Relaxed structures from a DFT study of Si on P's site at the In core of the Lomer edge dislocation in InP (F-43m)

They can include metastable forms and reference structures, such as a clean host or a free molecule. Learned potentials proposed many of the starting structures, and made any amorphous part.

The defect in the dipole's cell (In280P279Si, charge -1), relaxed in r2SCAN:
560
Lattice="20.6708 -20.9767 -2.0937 20.6722 20.9767 2.0832 0 0 16.707" pbc="T T T"
In 20.705 -18.766 -0.005
P 22.86 -17.262 -0.006
P 18.732 -17.211 -0.005
In 21.264 -12.774 -0.005
In 25.395 -12.802 -0.007
In 17.214 -12.653 0.001
In 13.13 -12.44 -0.003
P 23.348 -11.261 -0.006
P 27.555 -11.347 -0.007
P 19.287 -11.204 -0.003
P 11.022 -11.09 -0.007
P 15.242 -11.11 0.005
In 8.966 -6.914 -0.017
In 13.077 -6.913 -0.019
In 17.177 -6.83 -0.008
In 21.195 -6.739 -0.006
In 25.354 -6.735 -0.007
In 29.582 -6.651 -0.008
In 33.805 -6.651 -0.009
P 11.021 -5.512 0.011
P 6.94 -5.432 -0.009
P 15.103 -5.432 -0.009
P 19.121 -5.229 -0.007
P 23.235 -5.226 -0.006
P 27.415 -5.175 -0.007
P 35.972 -5.175 -0.009
P 31.694 -5.059 -0.008
In 9.652 -1.206 0.011
In 12.391 -1.207 0.012
In 5.731 -0.852 -0.006
In 16.312 -0.852 -0.009
In 1.572 -0.769 -0.001
In 20.471 -0.769 -0.006
In 24.683 -0.735 -0.006
In 38.703 -0.735 -0.01
In 28.968 -0.645 -0.007
In 34.422 -0.643 -0.009
P 20.233 -20.213 2.083
In 23.124 -15.787 2.083
In 19.005 -15.747 2.086
P 21.112 -14.251 2.084
P 25.276 -14.306 2.082
P 17.123 -14.086 2.089
In 19.291 -9.752 2.083
In 23.36 -9.758 2.082
In 27.547 -9.797 2.081
In 11.022 -9.686 2.083
In 15.212 -9.69 2.083
P 8.922 -8.319 2.082
P 13.121 -8.317 2.08
P 17.269 -8.252 2.083
P 25.451 -8.255 2.082
P 21.312 -8.218 2.083
P 29.622 -8.206 2.081
In 11.021 -4.126 2.093
In 7.071 -4.02 2.08
In 14.972 -4.019 2.08
In 18.89 -3.766 2.082
In 23.011 -3.739 2.082
In 27.26 -3.662 2.081
In 36.126 -3.661 2.079
In 31.694 -3.508 2.08
P 9.071 -2.57 2.091
P 12.971 -2.57 2.092
P 5.259 -2.281 2.086
P 16.784 -2.28 2.083
P 20.877 -2.223 2.083
P 25.045 -2.208 2.082
P 38.342 -2.208 2.078
P 29.364 -2.116 2.081
P 34.023 -2.114 2.079
In 8.499 2.017 2.09
In 13.545 2.017 2.088
In 4.213 2.178 2.088
In 17.832 2.178 2.083
In 22.011 2.21 2.083
In 26.105 2.25 2.082
In 37.285 2.254 2.079
In 29.92 2.762 2.08
In 33.471 2.764 2.08
P 11.022 3.214 2.088
P 6.452 3.62 2.09
P 15.592 3.619 2.088
P 19.855 3.715 2.084
P 23.986 3.762 2.083
P 27.811 4.07 2.081
P 35.579 4.075 2.079
P 31.695 4.476 2.079
In 8.944 8.01 2.086
In 13.102 8.01 2.085
In 17.322 8.174 2.083
In 21.454 8.2 2.084
In 25.502 8.32 2.087
In 29.587 8.535 2.081
P 11.023 9.607 2.086
P 15.162 9.629 2.085
P 19.369 9.715 2.084
P 23.43 9.771 2.083
P 27.473 9.864 2.092
In 25.538 14.146 2.078
In 17.361 14.241 2.084
In 21.521 14.236 2.083
P 23.594 15.747 2.081
P 19.48 15.751 2.084
In 20.706 -18.769 4.172
P 22.861 -17.263 4.171
P 18.733 -17.216 4.171
In 21.26 -12.773 4.172
In 25.393 -12.801 4.172
In 17.205 -12.643 4.173
In 13.13 -12.442 4.173
P 23.345 -11.26 4.171
P 27.554 -11.347 4.17
P 19.283 -11.201 4.172
P 11.022 -11.092 4.174
P 15.232 -11.095 4.173
In 8.953 -6.92 4.175
In 13.09 -6.919 4.173
In 17.181 -6.831 4.173
In 21.195 -6.739 4.171
In 25.354 -6.735 4.17
In 29.582 -6.651 4.169
In 33.805 -6.651 4.169
P 11.021 -5.535 4.174
P 6.936 -5.431 4.174
P 15.107 -5.431 4.174
P 19.122 -5.228 4.172
P 23.235 -5.225 4.171
P 27.415 -5.175 4.17
P 35.972 -5.175 4.168
P 31.694 -5.06 4.169
In 9.652 -1.219 4.173
In 12.391 -1.219 4.174
In 5.729 -0.851 4.176
In 16.314 -0.851 4.172
In 1.572 -0.771 4.176
In 20.471 -0.77 4.171
In 24.683 -0.736 4.17
In 38.703 -0.736 4.167
In 28.968 -0.646 4.169
In 34.422 -0.644 4.168
P 7.933 0.624 4.175
P 14.11 0.625 4.173
P 3.756 0.733 4.176
P 18.287 0.734 4.172
P 22.481 0.763 4.171
P 26.699 0.825 4.17
P 36.689 0.828 4.166
P 30.579 1.376 4.168
P 32.812 1.378 4.168
In 11.023 4.807 4.174
In 6.649 5.11 4.176
In 15.397 5.11 4.173
In 19.593 5.19 4.173
In 23.712 5.226 4.174
In 27.699 5.507 4.17
In 35.691 5.511 4.169
In 31.695 5.83 4.169
P 8.919 6.447 4.175
P 13.126 6.447 4.174
P 17.44 6.67 4.173
P 21.605 6.723 4.173
P 25.595 6.887 4.175
P 29.589 7.136 4.169
P 33.8 7.138 4.168
In 11.023 11.169 4.174
In 15.17 11.179 4.173
In 19.357 11.218 4.173
In 23.425 11.223 4.17
In 27.504 11.284 4.169
P 17.266 12.721 4.173
P 25.447 12.724 4.168
P 13.095 12.771 4.174
P 21.404 12.757 4.171
In 19.704 17.237 4.172
In 23.825 17.21 4.169
P 21.838 18.753 4.171
P 20.232 -20.213 6.26
In 23.125 -15.787 6.259
In 19.006 -15.747 6.258
P 21.113 -14.252 6.259
P 25.28 -14.311 6.259
P 17.123 -14.087 6.256
In 19.291 -9.752 6.261
In 23.36 -9.757 6.26
In 27.547 -9.797 6.259
In 11.022 -9.686 6.264
In 15.213 -9.69 6.262
P 8.922 -8.318 6.268
P 13.121 -8.318 6.266
P 17.269 -8.252 6.263
P 25.451 -8.255 6.259
P 21.312 -8.218 6.26
P 29.622 -8.206 6.258
In 11.022 -4.126 6.254
In 7.071 -4.02 6.268
In 14.972 -4.019 6.268
In 18.89 -3.766 6.262
In 23.011 -3.739 6.26
In 27.26 -3.661 6.258
In 36.126 -3.661 6.257
In 31.694 -3.508 6.257
P 9.072 -2.57 6.256
P 12.971 -2.57 6.257
P 5.259 -2.281 6.265
P 16.784 -2.28 6.262
P 20.877 -2.223 6.26
P 25.045 -2.208 6.259
P 38.342 -2.208 6.255
P 29.364 -2.116 6.258
P 34.023 -2.114 6.257
In 8.499 2.016 6.26
In 13.545 2.017 6.258
In 4.213 2.177 6.265
In 17.831 2.178 6.261
In 22.009 2.207 6.26
In 26.105 2.247 6.259
In 37.285 2.252 6.255
In 29.92 2.759 6.257
In 33.472 2.761 6.257
P 11.023 3.214 6.261
P 6.453 3.619 6.261
P 15.592 3.619 6.258
P 19.855 3.714 6.26
P 23.985 3.757 6.26
P 27.811 4.068 6.258
P 35.579 4.072 6.256
P 31.695 4.473 6.257
In 8.944 8.01 6.264
In 13.102 8.01 6.263
In 17.324 8.175 6.262
In 21.457 8.202 6.26
In 25.511 8.33 6.259
In 29.587 8.533 6.258
P 11.023 9.608 6.263
P 15.163 9.63 6.262
P 19.372 9.715 6.261
P 23.434 9.774 6.259
P 27.484 9.879 6.259
In 25.535 14.144 6.258
In 17.362 14.241 6.261
In 21.521 14.236 6.26
P 23.594 15.748 6.26
P 19.481 15.751 6.26
In 20.705 -18.766 8.349
P 22.861 -17.262 8.348
P 18.732 -17.212 8.348
In 21.264 -12.775 8.347
In 25.396 -12.804 8.347
In 17.215 -12.653 8.344
In 13.13 -12.44 8.349
P 23.349 -11.262 8.347
P 27.555 -11.348 8.347
P 19.287 -11.204 8.348
P 15.243 -11.111 8.339
In 21.195 -6.739 8.349
In 25.355 -6.735 8.347
In 29.582 -6.651 8.346
In 33.805 -6.651 8.345
P 11.021 -5.512 8.337
P 23.235 -5.225 8.348
P 27.415 -5.175 8.347
P 35.972 -5.175 8.345
P 31.694 -5.059 8.346
In 9.652 -1.208 8.336
In 12.392 -1.207 8.336
In 20.47 -0.77 8.349
In 24.683 -0.735 8.348
In 38.703 -0.736 8.344
In 28.968 -0.646 8.346
In 34.422 -0.644 8.345
P 7.929 0.632 8.344
P 14.115 0.633 8.341
P 18.286 0.733 8.349
P 22.481 0.763 8.348
P 26.7 0.825 8.348
P 36.689 0.829 8.344
P 30.579 1.377 8.346
P 32.812 1.378 8.346
In 19.592 5.189 8.349
In 23.711 5.226 8.346
In 27.699 5.506 8.346
In 35.691 5.51 8.344
In 31.695 5.83 8.345
P 17.437 6.666 8.349
P 21.605 6.723 8.348
P 25.594 6.887 8.342
P 29.589 7.136 8.346
P 33.8 7.138 8.345
In 19.357 11.218 8.35
In 23.425 11.223 8.348
In 27.504 11.285 8.348
P 25.447 12.724 8.348
P 21.405 12.758 8.349
In 19.704 17.237 8.349
In 23.825 17.21 8.349
P 21.838 18.753 8.348
P 11.022 -11.09 8.354
In 8.966 -6.914 8.366
In 13.077 -6.913 8.364
In 17.177 -6.83 8.354
P 6.94 -5.432 8.357
P 15.103 -5.432 8.357
P 19.121 -5.228 8.35
In 5.731 -0.853 8.357
In 16.311 -0.852 8.354
In 1.573 -0.77 8.354
P 3.757 0.732 8.353
In 11.023 4.802 8.352
In 6.652 5.103 8.353
In 15.393 5.103 8.351
P 8.92 6.444 8.351
P 13.125 6.444 8.351
In 11.023 11.169 8.351
In 15.17 11.18 8.351
P 17.266 12.721 8.35
P 13.095 12.771 8.351
P 20.232 -20.212 10.437
In 23.125 -15.787 10.436
In 19.005 -15.744 10.437
P 21.113 -14.251 10.436
P 25.28 -14.311 10.435
P 17.123 -14.082 10.437
In 19.297 -9.754 10.436
In 23.364 -9.759 10.435
In 27.549 -9.798 10.435
In 11.022 -9.667 10.44
In 15.225 -9.704 10.427
P 8.898 -8.339 10.437
P 13.145 -8.339 10.435
P 17.277 -8.256 10.438
P 25.454 -8.256 10.435
P 21.318 -8.22 10.436
P 29.623 -8.206 10.434
In 18.89 -3.765 10.439
In 23.012 -3.739 10.436
In 27.261 -3.661 10.435
In 36.125 -3.661 10.433
In 31.694 -3.507 10.434
P 9.07 -2.548 10.411
P 12.973 -2.547 10.412
P 5.262 -2.286 10.443
P 16.781 -2.286 10.439
P 20.879 -2.223 10.437
P 25.046 -2.207 10.436
P 38.34 -2.208 10.432
P 29.364 -2.116 10.435
P 34.023 -2.113 10.434
In 8.502 2.002 10.441
In 13.542 2.002 10.44
In 4.213 2.177 10.442
In 17.831 2.177 10.437
In 22.011 2.21 10.437
In 26.105 2.249 10.436
In 37.285 2.254 10.432
In 29.92 2.762 10.434
In 33.471 2.763 10.434
P 11.023 3.208 10.438
P 6.458 3.612 10.441
P 15.587 3.612 10.438
P 19.854 3.714 10.437
P 23.986 3.762 10.436
P 27.811 4.07 10.435
P 35.579 4.075 10.434
P 31.695 4.476 10.435
In 8.944 8.008 10.44
In 13.102 8.008 10.439
In 17.321 8.173 10.438
In 21.453 8.2 10.436
In 25.502 8.32 10.43
In 29.587 8.535 10.434
P 11.023 9.606 10.439
P 15.162 9.629 10.438
P 19.369 9.714 10.437
P 23.43 9.771 10.435
P 27.474 9.864 10.425
In 25.539 14.146 10.439
In 17.361 14.241 10.438
In 21.521 14.237 10.438
P 23.594 15.747 10.438
P 19.48 15.751 10.438
In 11.023 -4.126 10.456
In 7.087 -4.02 10.454
In 14.957 -4.019 10.453
In 20.705 -18.766 12.525
P 22.861 -17.262 12.525
P 18.732 -17.212 12.525
In 21.263 -12.774 12.525
In 25.395 -12.803 12.523
In 17.208 -12.646 12.526
In 13.129 -12.433 12.527
P 23.348 -11.261 12.524
P 27.555 -11.348 12.523
P 19.286 -11.202 12.526
P 11.022 -11.083 12.527
P 15.239 -11.098 12.526
In 8.972 -6.91 12.528
In 13.072 -6.91 12.525
In 17.199 -6.828 12.526
In 21.208 -6.741 12.525
In 25.36 -6.735 12.524
In 29.584 -6.651 12.523
In 33.803 -6.651 12.522
P 6.917 -5.451 12.528
Si 11.021 -5.52 12.528
P 15.126 -5.45 12.527
P 19.142 -5.228 12.525
P 23.244 -5.225 12.525
P 27.418 -5.174 12.523
P 35.969 -5.174 12.522
P 31.694 -5.059 12.523
In 9.652 -1.244 12.527
In 12.391 -1.245 12.528
In 5.732 -0.852 12.529
In 16.311 -0.852 12.526
In 1.573 -0.77 12.53
In 20.47 -0.77 12.525
In 24.683 -0.735 12.524
In 38.703 -0.735 12.521
In 28.968 -0.645 12.523
In 34.422 -0.643 12.522
P 7.94 0.614 12.528
P 14.102 0.614 12.527
P 3.757 0.732 12.53
P 18.286 0.732 12.525
P 22.481 0.764 12.525
P 26.7 0.826 12.524
P 36.689 0.829 12.521
P 30.579 1.377 12.523
P 32.812 1.379 12.523
In 11.023 4.799 12.527
In 6.652 5.101 12.529
In 15.393 5.101 12.526
In 19.592 5.189 12.525
In 23.713 5.229 12.525
In 27.699 5.51 12.523
In 35.691 5.514 12.522
In 31.695 5.835 12.523
P 8.92 6.443 12.528
P 13.125 6.443 12.527
P 17.436 6.665 12.526
P 21.604 6.723 12.525
P 25.595 6.891 12.523
P 29.588 7.141 12.524
P 33.8 7.143 12.523
In 11.023 11.168 12.528
In 15.168 11.179 12.527
In 19.353 11.216 12.525
In 23.419 11.221 12.523
In 27.49 11.271 12.513
P 17.263 12.72 12.526
P 25.439 12.719 12.524
P 13.094 12.771 12.527
P 21.399 12.756 12.525
In 19.703 17.238 12.526
In 23.826 17.211 12.527
P 21.837 18.753 12.525
P 20.232 -20.212 14.614
In 23.124 -15.787 14.613
In 19.004 -15.744 14.614
P 21.113 -14.251 14.613
P 25.28 -14.31 14.612
P 17.122 -14.082 14.615
In 19.296 -9.754 14.615
In 23.363 -9.759 14.613
In 27.549 -9.797 14.611
In 11.021 -9.667 14.614
In 15.224 -9.703 14.625
P 8.898 -8.34 14.619
P 13.144 -8.338 14.617
P 17.276 -8.256 14.614
P 25.454 -8.255 14.612
P 21.317 -8.22 14.614
P 29.623 -8.206 14.611
In 11.02 -4.125 14.599
In 7.086 -4.019 14.601
In 14.956 -4.019 14.601
In 18.89 -3.765 14.611
In 23.012 -3.739 14.613
In 27.261 -3.661 14.612
In 36.125 -3.661 14.61
In 31.694 -3.507 14.611
P 9.069 -2.547 14.643
P 12.972 -2.548 14.644
P 5.262 -2.286 14.616
P 16.78 -2.286 14.613
P 20.879 -2.223 14.614
P 25.046 -2.207 14.613
P 38.34 -2.207 14.609
P 29.364 -2.115 14.612
P 34.023 -2.113 14.61
In 8.502 2.002 14.616
In 13.542 2.002 14.614
In 4.213 2.177 14.618
In 17.831 2.177 14.613
In 22.011 2.21 14.613
In 26.105 2.25 14.613
In 37.285 2.254 14.609
In 29.92 2.763 14.611
In 33.472 2.764 14.61
P 11.023 3.208 14.617
P 6.458 3.612 14.617
P 15.587 3.612 14.615
P 19.854 3.714 14.614
P 23.986 3.762 14.613
P 27.811 4.071 14.611
P 35.579 4.075 14.61
P 31.695 4.476 14.611
In 8.944 8.008 14.616
In 13.102 8.008 14.615
In 17.321 8.173 14.614
In 21.455 8.201 14.613
In 25.508 8.328 14.612
In 29.588 8.543 14.611
P 11.023 9.606 14.616
P 15.162 9.629 14.615
P 19.369 9.714 14.614
P 23.431 9.772 14.613
P 27.477 9.876 14.612
In 25.516 14.147 14.612
In 17.356 14.241 14.615
In 21.508 14.235 14.614
P 23.574 15.748 14.613
P 19.471 15.752 14.614
P 7.928 0.633 16.714
P 14.114 0.633 16.712
P 3.756 0.733 16.707
P 18.286 0.733 16.702
P 22.482 0.764 16.702
P 26.7 0.826 16.701
P 36.689 0.83 16.698
P 30.579 1.377 16.699
P 32.812 1.379 16.698
In 11.023 4.802 16.703
In 6.652 5.103 16.705
In 15.393 5.103 16.702
In 19.592 5.19 16.702
In 23.713 5.229 16.702
In 27.699 5.51 16.7
In 35.691 5.514 16.698
In 31.695 5.835 16.699
P 8.92 6.444 16.705
P 13.125 6.444 16.704
P 17.437 6.666 16.703
P 21.604 6.724 16.702
P 25.595 6.891 16.701
P 29.588 7.141 16.698
P 33.8 7.143 16.697
In 11.023 11.169 16.704
In 15.168 11.179 16.703
In 19.353 11.216 16.703
In 23.419 11.221 16.702
In 27.49 11.271 16.711
P 17.263 12.721 16.703
P 25.439 12.719 16.7
P 13.094 12.771 16.704
P 21.399 12.756 16.702
In 19.703 17.238 16.702
In 23.825 17.211 16.699
P 21.837 18.754 16.702
